crystal, system, functional, remark, result
"silanol-terminated SiO₂ (α-cristobalite, (101) face) with 4.9 single ≡Si–OH sites per nm²", "N atom (in C4H11N2, which has no bond to the surface; bonded to H and 2 C; donating an H bond to O; N-C 1.32 to 1.45 Å) of reacted N,N'-dimethylacetamidine (turned into C4H11N2 (with H from the slab, with no bond to the surface)), coverage 0.61 × 10¹⁴ cm⁻²", PBEsol ΔSCF on r²SCAN+rVV10 geometries, "its lab check passed, but had no case like this; other products may be lower", "N 1s BE (vs. E_vac of the adsorbate-free surface, one-point calibration to experiment) 406.31 eV"
clean Si-Co-Si trilayer-terminated CoSi₂(111), "N atom (in C8H21N2Si; bonded to 2 C and Si, and to Si of the surface; one of 2 alike) of reacted SiH2(NEt2)2 (split into C8H21N2Si (on Co and Si) and H (on Co)), coverage 0.91 × 10¹⁴ cm⁻²", PBEsol ΔSCF on r²SCAN+rVV10 geometries, "its lab check passed, but had no case like this; other products may be lower", binding energy Eb of the nitrogen 1s level with respect to the Fermi energy after calibration to one experimental line 399.51 eV
"gaseous 1,3-dimethylimidazol-2-ylidene (IMe)", "N atom (bonded to 3 C; one of 2 alike), isolated molecule", r²SCAN ΔSCF on r²SCAN+rVV10 geometries, -, vacuum-referenced N 1s core-level binding energy calibrated against one experimental peak 405.80 eV; N 1s binding energy shift relative to N bonded to 3 H in gas-phase NH₃ 0.28 eV; initial-state component of the N 1s binding energy shift with respect to N coordinated by 3 H atoms in gaseous NH₃ 1.87 eV; final-state relaxation contribution to the N 1s chemical shift from nitrogen bonded to 3 hydrogen atoms in the free NH₃ molecule -1.59 eV
gaseous benzotriazole, "N atom (bonded to H, C and N), isolated molecule", HSE06 ΔSCF on r²SCAN+rVV10 geometries, -, vacuum-referenced N 1s core-level binding energy calibrated against one experimental peak 406.97 eV; N 1s binding energy shift relative to N bonded to 3 H in gas-phase NH₃ 1.45 eV
bare Mo(110), "N atom (bonded to C and N, and to Mo of the surface) of intact adsorbed 1,2,4-triazole, coverage 0.89 per nm²", RPBE ΔSCF on r²SCAN+rVV10 geometries, "its lab check passed, but had no case like this", binding energy Eb of the nitrogen 1s level with respect to the Fermi energy after calibration to one experimental line 398.72 eV
Ru(0001)-(2×2) with 0.25 ML of O in hcp sites, "N atom (bonded to 3 Si) of intact adsorbed trisilylamine, coverage 0.99 × 10¹⁴ cm⁻²", PBEsol ΔSCF on r²SCAN+rVV10 geometries, "its lab check passed, but had no case like this; at best metastable, as a reacted form is lower", binding energy Eb of the nitrogen 1s level with respect to the Fermi energy after calibration to one experimental line 397.99 eV
clean amorphous InGaZnO₄, "N atom (bonded to 2 C, and to Zn of the surface) of intact adsorbed pyridine, coverage 0.86 × 10¹⁴ cm⁻²", HSE06 ΔSCF on r²SCAN+rVV10 geometries, "its lab check passed, but had no case like this; one small patch, and a learned potential made the glass", "N 1s BE (vs. E_vac of the adsorbate-free surface, one-point calibration to experiment) 406.13 eV"
"Si(100)-(2×1), with one H on each dimer atom", "N atom (in C6H18N3Zr; bonded to 2 C and Zr; one of 3 alike) of the adsorbed product of the step Si-H* + Zr(NMe2)4 → Si-Zr(NMe2)3* + HNMe2, coverage 0.85 per nm²", HSE06 ΔSCF on r²SCAN+rVV10 geometries, "its lab check passed, but had no case like this; the product may have lower forms", "N 1s BE (vs. E_vac of the adsorbate-free surface, one-point calibration to experiment) 402.97 eV"
bare TiN(100) surface, "surface N atom (bonded to 5 Ti, and to Si of the adsorbate; level with the adsorbate-free surface's top heavy atom) beside intact adsorbed SiF4, coverage 0.86 × 10¹⁴ cm⁻²", PBEsol ΔSCF on r²SCAN+rVV10 geometries, "its lab check passed, but had no case like this", binding energy Eb of the nitrogen 1s level with respect to the Fermi energy after calibration to one experimental line 397.69 eV; N 1s BE shift from the substrate signal 0.25 eV
hydroxylated monoclinic HfO₂ (-111) facet with 2.3 terminal OH and 2.3 μ-OH groups per nm², "N atom (bonded to 2 H and N; accepting an H bond from O, donating an H bond to O) of intact adsorbed N2H4, coverage 0.76 × 10¹⁴ cm⁻²", r²SCAN ΔSCF on r²SCAN+rVV10 geometries, "its lab check passed, but had no case like this", "N 1s BE (vs. E_vac of the adsorbate-free surface, one-point calibration to experiment) 405.61 eV"
(0001) face of beta-Si₃N₄ bearing 6.0 NH₂ and 6.0 NH species per square nanometre, "surface N atom (bonded to 2 Si, and to Hf of the adsorbate; 1.5 Å below the adsorbate-free surface's top heavy atom) beside the adsorbed product of the step N-H* + HfI4 → N-HfI3* + HI, coverage 0.67 × 10¹⁴ cm⁻²", r²SCAN ΔSCF on r²SCAN+rVV10 geometries, "its lab check passed, but had no case like this; the product may have lower forms", "N 1s BE (vs. E_vac of the adsorbate-free surface, one-point calibration to experiment) 399.91 eV; N 1s BE shift from the substrate signal -0.51 eV; initial-state term of ΔEB(N 1s) relative to the substrate line -0.25 eV; final-state component of the N 1s CLS (referenced to the substrate line) -0.26 eV"
"metal-insulator-metal stack (amorphous HfO₂, TiN(001) electrodes, O excess of 5.2 atoms/nm²)", N atom (bonded to 5 Ti at 2.06 to 2.13 Å; 2.2 Å into the electrode from the electrode's outer plane) in a stack, PBEsol ΔSCF on r²SCAN geometries, "atoms' shifts narrowly missed their lab check; one small model of the interface; the stack has a lower, rebuilt form", "binding energy of the nitrogen 1s core level from the Fermi energy, calibrated using one experimental line 396.98 eV; relative N 1s binding energy (mean line inside the electrode set to zero) -0.52 eV; initial-state contribution to the N 1s core-level shift relative to the mean line inside the electrode -0.41 eV; N 1s ΔBE (screening contribution, vs. electrode-interior average) -0.11 eV"
pristine iridium (111) substrate, "N atom (in NH2; bonded to 2 H, and to 2 Ir of the surface; one of 2 alike) of the adsorbed product of the step N2H4 → NH2* + NH2* (N2H4 dissociates at its N-N bond), coverage 0.98 × 10¹⁴ cm⁻²", PBEsol ΔSCF on r²SCAN+rVV10 geometries, the product may have lower forms, binding energy Eb of the nitrogen 1s level with respect to the Fermi energy after calibration to one experimental line 398.75 eV
pristine (0001) facet of α-phase Al₂O₃, "N atom (bonded to H and 2 C) of intact adsorbed pyrrole, coverage 0.73 × 10¹⁴ cm⁻²", HSE06 ΔSCF on r²SCAN+rVV10 geometries, -, "N 1s BE (vs. E_vac of the adsorbate-free surface, one-point calibration to experiment) 405.92 eV"
pristine copper (111) substrate, "N atom (bonded to 2 C and Hf, and to Cu of the surface; one of 3 alike) of intact adsorbed HfCp(NMe2)3, coverage 0.67 × 10¹⁴ cm⁻²", RPBE ΔSCF on r²SCAN+rVV10 geometries, "its lab check passed, but had no case like this", binding energy Eb of the nitrogen 1s level with respect to the Fermi energy after calibration to one experimental line 398.58 eV
bare C54-TiSi2(001), "N atom (bonded to O and N, and to Si and Ti of the surface) of intact adsorbed N2O, coverage 0.64 per nm²", r²SCAN ΔSCF on r²SCAN+rVV10 geometries, "its lab check passed, but had no case like this; the thin slab distorts; the surface is metastable, as it has a lower form; at best metastable, as a reacted form is lower", binding energy Eb of the nitrogen 1s level with respect to the Fermi energy after calibration to one experimental line 399.95 eV